Computed values

At the G0W0@ωB97X-D3(BJ)//ωB97X-D3(BJ) level, gaseous SnCl(NMe2)2 (name: chlorobis(dimethylamido)tin) (remark: not checked against measurements) shows a binding energy of occupied level 7, counted from the highest, with levels of like energy grouped of 11.0 eV, a binding energy of occupied level 8, counted from the highest, with levels of like energy grouped of 11.2 eV, a binding energy of occupied level 9, counted from the highest, with levels of like energy grouped of 11.5 eV, a binding energy of occupied level 10, counted from the highest, with levels of like energy grouped of 11.7 eV, a binding energy of occupied level 11, counted from the highest, with levels of like energy grouped of 12.0 eV and a binding energy of occupied level 12, counted from the highest, with levels of like energy grouped of 13.2 eV.
At the RPBE//r²SCAN+rVV10 level, the reaction Et* + H* → C2H6 (ligand's removal by adsorbed hydrogen; following C2H6 → Et* + H*) on unpassivated W(110) surface (cell cross-section 1.13 nm² parallel to the surface) (remark: not checked against measurements) shows a barrier height of 1.19 eV and a reverse reaction barrier relative to the adsorbed product state of 0.86 eV.
At the PBEsol level, the band of the Si-O stretch of O bonded to Si and Zn (one mode per cell) at the reacting site after the step Zn-O-H* + HfCl4 → Zn-O-HfCl3* + HCl (earlier: ZnMe2 binds at O-H and loses Me as CH4, then H2O replaces the grafted group's Me with OH, releasing CH4) on α-cristobalite SiO2(101) with 4.9 single silanols per nm² (1.6 nm² cell) (remark: not checked against measurements; the product may have lower forms) shows a surface-normal component of the infrared intensity per cell of 140 km/mol.
According to HSE06, Si_i in rhombohedral Bi2Te3 (remark: a lower state may be missing; this method missed its lab check) has a maximum stable charge state of 4 e and a q_min (lowest stable charge state) of 0.00 e.
At the PBEsol level, antipolar orthorhombic (Pbca) Hf0.5Zr0.5O2 with N on 3.12% of the anion sites and compensating vacancies on 1.56% of the O sites (clamped to the polar phase's (001) plane at 0% biaxial strain, in its own lowest orientation, one quasi-random Hf16Zr16O61N2 cell) (remark: not checked against measurements) shows a pseudocubic lattice parameter, shortest axis of 5.036 Å, an intermediate pseudocubic lattice constant of 5.067 Å and a longest edge of the pseudocubic cell of 5.239 Å.
According to r²SCAN+rVV10, single Sc atom on Se-deficient freestanding monolayer 1T-HfSe2, with a closest pair of Se atoms removed from the top and bottom surfaces (at the relaxed adatom position) (remark: the spin state depends on the k-mesh) has a Sc magnetic moment (Hirshfeld) of 0.56 μ_B and a net magnetic moment (spin) of 1 μ_B.
At the r²SCAN+rVV10//rev-vdW-DF2 level, the reaction Rh(acac)(cod)* → Rh(acac)* + cod* on Rh(111) precovered with 5.1 O per nm² (1.57 nm² cell, acac: acetylacetonate, cod: 1,5-cyclooctadiene) (remark: the same calculation in rev-vdW-DF2 missed its lab check on clean surfaces' barriers; the barrier may be far too high, as the path may not begin at the reactant's lowest pose; any barrier to entering the layer is left out; only an estimate, as no saddle converged; the slab's lower magnetic state isn't used) shows a saddle-point energy with respect to the gaseous reactant of -0.57 eV.
According to RPBE on r²SCAN geometries, Ca migration by the vacancy mechanism in TiSi in Pnma (on Si's site, paired with a vacancy of Si, axes b < c < a) (remark: the same calculation in r2SCAN missed its lab check) has a diffusion activation energy at constant vacancy concentration of 1.12 eV.